First-principles data

| Crystal | Space group | Case | Functional | Remark | Result |
|---|---|---|---|---|---|
| Ti3CrN4 | Pmmm | neutral titanium vacancy (site 2 of 2), 32-atom simulation cell | PBEsol+DMFT | - | largest lasting moment of a d shell in the paramagnet 2.358 μB; largest instantaneous moment of a d shell 2.726 μB |
| Na3CrH6 | R-3 | manganese atom occupying a chromium lattice site, sublattice concentration 1/7 | PBEsol+DMFT | - | largest lasting moment of a d shell in the paramagnet 3.323 μB; largest instantaneous moment of a d shell 3.509 μB |
| CrCoPt2 | I4/mmm | (100) surface, 5.6 Å film | PBEsol+DMFT | not the ground state | largest lasting moment of a d shell in the paramagnet 4.395 μB; largest instantaneous moment of a d shell 4.474 μB |
| MnPt12In3 | P4/mmm | - | PBEsol+DMFT | - | largest lasting moment of a d shell in the paramagnet 3.908 μB; largest instantaneous moment of a d shell 4.017 μB |
| chalcopyrite magnesium silicon phosphide | - | molybdenum atom occupying a magnesium lattice site, 6.25% Mo doping | PBEsol+DMFT | - | largest lasting moment of a d shell in the paramagnet 0.158 μB; largest instantaneous moment of a d shell 1.528 μB |
| RhZnSn | F-43m | - | PBEsol+DMFT | - | largest lasting moment of a d shell in the paramagnet 0.044 μB; largest instantaneous moment of a d shell 1.070 μB |
| Zr5RuFe4 | P4/mmm | - | PBEsol+DMFT | - | largest lasting moment of a d shell in the paramagnet 0.299 μB; largest instantaneous moment of a d shell 1.700 μB; mass enhancement of the quasiparticles 1.411 |
| CaRuBi2O8 | P2/m | neutral oxygen vacancy (site 1 of 3), 24-atom simulation cell | PBEsol+DMFT | - | largest lasting moment of a d shell in the paramagnet 0.551 μB; largest instantaneous moment of a d shell 1.750 μB |
| Co5Cu7 | Cmmm | - | PBEsol+DMFT | - | largest lasting moment of a d shell in the paramagnet 1.118 μB; largest instantaneous moment of a d shell 1.668 μB; mass enhancement of the quasiparticles 3.080 |
| Co2Cu2Al | I4/mmm | (001) surface, 7.1 Å film | PBEsol+DMFT | - | largest lasting moment of a d shell in the paramagnet 0.546 μB; largest instantaneous moment of a d shell 1.430 μB; mass enhancement of the quasiparticles 1.833 |
| Nb3Fe7CoAl | P3m1 | - | PBEsol+DMFT | not the ground state | largest lasting moment of a d shell in the paramagnet 0.983 μB; largest instantaneous moment of a d shell 2.042 μB |
| SrCuCrAs2 | I-4m2 | calcium atom occupying a strontium lattice site, sublattice concentration 1/5 | PBEsol+DMFT | - | largest lasting moment of a d shell in the paramagnet 3.341 μB; largest instantaneous moment of a d shell 3.641 μB |
| MnGaGe | P4/nmm | indium atom occupying a germanium lattice site, sublattice concentration 1/8 | PBEsol+DMFT | - | largest lasting moment of a d shell in the paramagnet 2.624 μB; largest instantaneous moment of a d shell 3.043 μB |
| Ba2MnO4(001) | I4/mmm | 13.1 Å slab | PBEsol+DMFT | not the ground state | largest lasting moment of a d shell in the paramagnet 2.968 μB; largest instantaneous moment of a d shell 3.171 μB |
| RuIr2Co | I-4m2 | neutral cobalt vacancy, 32-atom simulation cell | PBEsol+DMFT | - | largest lasting moment of a d shell in the paramagnet 0.415 μB; largest instantaneous moment of a d shell 1.577 μB |
| BaRh2In(10-10) | P6_3/mmc | 4.0 Å slab | PBEsol+DMFT | - | largest lasting moment of a d shell in the paramagnet 0.191 μB; largest instantaneous moment of a d shell 1.104 μB; mass enhancement of the quasiparticles 1.363 |